Density, by material and method

UAl4 (Imma)
- measured: 6.06 g/cm³ (orthorhombic)
- calculated, DFT (PBE): 6.11 g/cm³
- calculated, r2SCAN meta-GGA: 6.04 g/cm³

hexagonal YSi2
- measured: 4.265 g/cm³ (hexagonal, X-ray)
- calculated, DFT-LDA: 4.43 g/cm³
- calculated, r2SCAN meta-GGA: 4.2 g/cm³
- calculated, DFT (PBEsol): 4.317 g/cm³

Po (R-3m)
- measured: 9.398 g/cm³ (beta)
- measured: 9.4 g/cm³ (β, simple rhombohedral)
- measured: 9.5 g/cm³ (β)
- measured: 9.352 g/cm³ (β, rhombohedral, 298 K)
- calculated, r2SCAN+rVV10: 9.52 g/cm³
- calculated, DFT (PBEsol): 9.723 g/cm³

EuSi2 (I41/amd)
- measured: 5.52 g/cm³
- measured: 5.46 g/cm³ (tetragonal)
- measured: 5.5 g/cm³ (tetragonal, theoretical density)
- calculated, DFT (PBE): 5.606 g/cm³
- calculated, DFT (PBEsol): 5.885 g/cm³
- calculated, r2SCAN meta-GGA: 5.55 g/cm³

skutterudite CoSb3
- measured: 7.64 g/cm³ (skutterudite, 298 K, X-ray density)
- measured: 7.63 g/cm³ (skutterudite, single crystal, X-ray density from cell constant, single-crystal X-ray diffraction)
- calculated, DFT (PBEsol): 7.768 g/cm³
- calculated, r2SCAN meta-GGA: 7.59 g/cm³
- calculated, DFT (PBE): 7.44 g/cm³

NiPtF6 (R-3)
- measured: 6.35 g/cm³ (LiSbF6 type, powder)
- calculated, HSE06 hybrid DFT: 6.084 g/cm³
- calculated, DFT-LDA: 6.92 g/cm³
- calculated, DFT (PBEsol): 6.461 g/cm³

K2Ti(IO3)6 (R-3)
- measured: 4.69 g/cm³ (calculated from X-ray cell, X-ray diffraction)
- calculated, r2SCAN meta-GGA: 4.66 g/cm³

ludlockite PbFe4As10O22
- measured: 4.4 g/cm³ (ludlockite, measured specific gravity)
- calculated, r2SCAN+U+rVV10: 4.66 g/cm³